Calculated properties

YAlN2 (space group P4/mmm) / MACE-MPA-0 (machine-learned potential) / bulk modulus: 169 GPa
YVSe4 (space group P3m1, No. 156), using the BiVSe4 cell parameters / PBE+D3(BJ) / mean distance to the nearest neighbour: 2.670 Å / mean distance from the Y site to its 6 nearest neighbours: 2.789 Å